DFT results

1. CHCHCHC(CH)CHC adsorbed on Rh(111) precovered with 4.0 CO per nm², 1.01 nm² cell: r2SCAN+rVV10//rev-vdW-DF2 (remark: the same calculation in rev-vdW-DF2 missed its lab check on clean surfaces; the slab's lower magnetic state isn't used) ΔE_form (ref. CH4(g) and H2(g)) 7.17 eV, change in adsorption energy relative to the clean surface (positive = weaker binding) -0.07 eV
2. CH3N(C)CH2CH2N(C)CH3 on the Al/Co-terminated (110) surface of CoAl: rev-vdW-DF2 (remark: this method missed its lab check) formation energy referenced to gas-phase CH4, NH3 and H2 5.03 eV
3. Ta((CH3)3CNH)(NH3) adsorbed on N-terminated ε-TaN(10-11): r2SCAN+rVV10//rev-vdW-DF2 (remark: the same calculation in rev-vdW-DF2 missed its lab check) formation energy ΔEf with respect to solid tantalum and gaseous CH4, NH3 and H2 0.51 eV
4. interstitial O in a non-crystalline In-Ga-Zn mixed oxide (In:Ga:Zn = 2:3:1 by moles of metal), at a site where it rests at charge 0 as a peroxide ion, with O bonded to Ga at 1.93 Å, Ga at 1.96 Å, and O bonded to Ga at 2.00 Å, Ga at 2.07 Å, Fermi level at the conduction band minimum, against ½O2: HSE06 (relaxed in HSE06) (remark: a learned potential made the glass; not checked against measurements, and a related check on crystals missed; one site in one model) formation energy in charge state 0 1.01 eV
5. MoO2(NH)Cl2 adsorbed on the Mo/N-terminated (001) surface of β-Mo2N: RPBE//rev-vdW-DF2 (remark: the same calculation in rev-vdW-DF2 missed its lab check) formation energy with Mo(s), HCl(g), NH3(g), H2O(g) and H2(g) as reference species -3.50 eV
6. O atom adsorbed on Ru(0001) at a CO precoverage of 5.9 nm⁻², 1.02 nm² cell: RPBE//rev-vdW-DF2 (remark: the same calculation in rev-vdW-DF2 missed its lab check on clean surfaces) ΔE_form (ref. H2O(g) and H2(g)) 0.03 eV, change in adsorption energy relative to the clean surface (positive = weaker binding) 0.21 eV
7. nitrogen incorporated in place of oxygen in an amorphous oxide of In, Ga and Zn in the atomic ratio 3:1:2, at an O site originally bonded to Ga at 1.88 Å, Zn at 1.98 Å, In at 2.11 Å, In at 2.27 Å, Fermi level at the conduction band minimum, against ½N2 and ½O2: HSE06 (relaxed in HSE06) (remark: a learned potential made the glass; not checked against measurements, and a related check on crystals missed; one site in one model; may include the glass's own relaxation) formation energy in charge state +1 5.30 eV, formation energy in charge state -1 3.40 eV
8. interstitially incorporated H close to where the SiO2 film meets the 4H-SiC(1-100) substrate, 2.3 Å into the amorphous SiO2 from interface 1, bonded to 1 O at charge +1, bonded to 1 O at charge -1, Fermi level at the VBM of 4H-SiC, against H2 molecules: r2SCAN (remark: one site in one model; probably a metastable form; the H stays a proton, with its electrons on the stack's own atoms; not checked against measurements) defect formation energy in charge state 0 0.36 eV, defect formation energy in charge state -1 1.50 eV
9. near-interfacial V_N in an amorphous Al2O3/Si3N4 bilayer, both layers amorphous, 0.2 Å into the amorphous Si3N4 from interface 2, at a site bonded to 2 Al + 2 Si, Fermi level at the VBM of amorphous Si3N4, against N2 molecules: HISS (remark: one site in one model; not checked against measurements) defect formation energy in charge state +1 2.22 eV, defect formation energy in charge state 0 4.22 eV, defect formation energy in charge state -1 6.94 eV
10. adsorbed SiClF on the Ru/Si-terminated (110) surface of CsCl-type RuSi: r2SCAN+rVV10//rev-vdW-DF2 (remark: the same calculation in rev-vdW-DF2 missed its lab check) reaction energy of formation from gaseous HF, SiH4, HCl and H2 -3.18 eV
11. water impurity in amorphous Ga2O3 (one extra H2O, in molecular form or as two OH groups), at a site beside a void where it rests at charge 0 as two hydroxyls, with O bonded to Ga at 1.92 Å, Ga at 1.94 Å, and O bonded to Ga at 1.88 Å, Ga at 1.95 Å, Fermi level at the conduction band minimum, against water vapour: HSE06 (remark: a learned potential made the glass; not checked against measurements, and a related check on crystals missed; without dispersion; one site in one model) formation energy in charge state 0 -0.25 eV
12. Al(N(CH3)3) adsorbed on Co(0001): RPBE//rev-vdW-DF2 (remark: the same calculation in rev-vdW-DF2 missed its lab check) formation energy ΔEf with respect to solid aluminum and gaseous CH4, NH3 and H2 2.36 eV